## HfN (Fm3̄m), unsupported Ø 1.05 nm nanowire with [110] axial orientation, made, 24 atoms per repeat, as Hf12N12
DFT-r2SCAN results
remark: not checked against measurements; magnetic here, unlike the bulk, perhaps spuriously
energy ΔE above the bulk crystalline phase (T = 0 K): 0.676 eV per atom
surface excess energy based on nominal area at 0 K: 2.48 J/m²

## tetragonal rutile SnO₂, Fe replacing Sn, net spin 4 μB at charge 0 and 5 μB at charge -1
HISS results
remark: this method missed its lab check
charge-state transition level (0/1-) referenced to the VBM: 1.06 eV
charge-state transition level (0/1-) under the CBM: 2.99 eV

## α-quartz SiO₂, Cu–Ge defect pair (Cuᵢ–Ge_Si), charge +2, spin 1/2, about C1 symmetry, nucleus: O with 1 Si at 1.68 Å, 1 Ge at 1.81 Å and 1 Cu at 1.88 Å, 1.88 Å from the atom with the most spin
r2SCAN on HSE06 geometries results
oxygen-17 quadrupole coupling constant (QCC): 5.79 MHz
spin density integrated over the atom's Voronoi cell: 0.074 electrons

## Hf₀.₅Zr₀.₅O₂:(Al,F) in the polar Pca2₁ phase, 6.25% cation-site Al and 3.12% anion-site F, stress-free, one quasi-random Hf15Zr15Al2O62F2 cell, uniform polarization reversal with the polar and spacer layers swapping roles
DFT-PBEsol results
remark: the same calculation in r2SCAN+rVV10 missed its lab check; another path to the same state is lower; real films switch at far lower fields
Ec (intrinsic, max. path slope, forward): 12.7 MV/cm
intrinsic coercive field from the maximum slope of the switching path, backward: 9.4 MV/cm

## pristine monoclinic HfO₂(001), Ga atom (bonded to 3 C, and to O of the surface) of intact adsorbed GaMe3, coverage 0.95 per nm²
PBEsol ΔSCF on r2SCAN+rVV10 geometries results
remark: not checked against measurements; the surface is metastable, as it has a lower form
Ga 2p3/2 binding energy shift relative to Ga bonded to 3 C in gas-phase trimethylgallium: -1.08 eV

## layer of N atoms adsorbed on the (110) surface of Al₃Ti terminated by Al, 5.7 N atoms/nm²
rev-vdW-DF2 results
remark: this method missed its lab check on pure metals
mean adsorption energy per N atom, N taken from gaseous NH₃ minus 3/2 H₂, negative if exothermic: -0.48 eV

## amorphous indium gallium oxide with an atomic In:Ga ratio of 2:1, In atom (bonded to 6 O; 2.75 Å from the defect) at interstitial H (charge +1; as a hydroxyl; nearest metals In at 2.5 Å, In at 2.7 Å, Ga at 2.7 Å, In at 2.7 Å and In at 2.9 Å)
DFT-r2SCAN results
remark: such values missed their lab check, which had only other elements; a learned potential made the glass
quadrupole coupling constant C_Q of ¹¹⁵In: 141 MHz
η (EFG): 0.54

## glassy SrTiO₃, reaction Sr-O + NH3 → Sr-NH2 + H-O of one molecule with one Sr-O bond, lowest found in a search over such bonds
r2SCAN on r2SCAN+rVV10 geometries results
remark: barely checked against measurements; a learned potential made the glass; probably about 0.2 eV too low, to judge by coupled cluster on molecules; the search is unsure in glasses with a metal; the attacked bond doesn't fully break
ETS (vs. free gas + empty glass): 0.50 eV